Simulation summary

| Formula | Space group | Case | Functional | Remark | Lowest plasmon energy (best-conducting or mean polarization) [eV] |
|---|---|---|---|---|---|
| ordered CaYTe0.5Se1.5 | R-3m | - | r2SCAN, for the best-conducting or the mean polarisation | above a zero of ε1 at 1.25 eV that is too damped to count | 2.00 |
| SeTe5 | I4/mmm | - | r2SCAN+rVV10, for the best-conducting or the mean polarisation | - | 5.58 |
| alpha-Ta5Si3 | I4/mcm | wavelength: 633, thickness: 10 | r2SCAN, for the best-conducting or the mean polarisation | above a zero of ε1 at 1.79 eV that is too damped to count | 20.97 |
| N13Nb2Si4Ti2W3 | P3m1 | - | r2SCAN, for the best-conducting or the mean polarisation | above a zero of ε1 at 2.01 eV that is too damped to count | 16.68 |
| Na5Cd12In12 | P-6m2 | - | r2SCAN, for the best-conducting or the mean polarisation | - | 9.09 |
| AlK6O3 | C2/m | wavelength: 633, thickness: 10 | r2SCAN, for the best-conducting or the mean polarisation | - | 2.40 |
| CsO3W | Pm-3m | - | r2SCAN, for the best-conducting or the mean polarisation | - | 2.10 |
| Mg5Sr | P6/mmm | - | r2SCAN, for the best-conducting or the mean polarisation | - | 9.91 |
| CaN4 | I4/mmm | wavelength: 633, thickness: 10 | r2SCAN, for the best-conducting or the mean polarisation | - | 3.58 |
| SrNiH3 | P63/mmc | - | r2SCAN, for the best-conducting or the mean polarisation | - | 1.73 |
| N3O8Ti7 | C2/m | wavelength: 555, thickness: 200 | PBEsol, for the best-conducting or the mean polarisation | - | 1.68 |
| rock-salt lanthanum monotelluride | - | - | r2SCAN+rVV10, for the best-conducting or the mean polarisation | above a zero of ε1 at 1.83 eV that is too damped to count | 10.29 |
| BiCaLi6Sn2 | Immm | - | r2SCAN, for the best-conducting or the mean polarisation | - | 1.99 |
| Ba6Bi3O2 | I4/mmm | - | r2SCAN, for the best-conducting or the mean polarisation | - | 1.01 |
| SrWO2N | Pmma | - | r2SCAN, for the best-conducting or the mean polarisation | - | 2.28 |
| GaNa3O4V | P3m1 | - | r2SCAN, for the best-conducting or the mean polarisation | - | 1.84 |
| Mg3N5TiW | Cm | - | r2SCAN, for the best-conducting or the mean polarisation | - | 1.57 |
| β-elemental tantalum | P42/mnm | - | r2SCAN, for the best-conducting or the mean polarisation | - | 21.83 |
| Pd2Al2GeSi | Pnma | - | r2SCAN, for the best-conducting or the mean polarisation | above a zero of ε1 at 2.13 eV that is too damped to count | 16.88 |
| Ba3Ge2La2Se4 | R-3m | - | r2SCAN+rVV10, for the best-conducting or the mean polarisation | above a zero of ε1 at 1.30 eV that is too damped to count | 11.49 |
| Ge3Y | Cmcm | - | r2SCAN, for the best-conducting or the mean polarisation | - | 16.13 |
| CaHf2LuN4 | R-3m | wavelength: 1240, thickness: 10 | r2SCAN, for the best-conducting or the mean polarisation | - | 1.81 |
| ordered Mg0.2Cd0.8Cu | P4/mmm | - | r2SCAN, for the best-conducting or the mean polarisation | - | 10.58 |
| Bi4Li3MgSn4Y4 | P-42m | - | r2SCAN+rVV10, for the best-conducting or the mean polarisation | above a zero of ε1 at 1.75 eV that is too damped to count | 13.72 |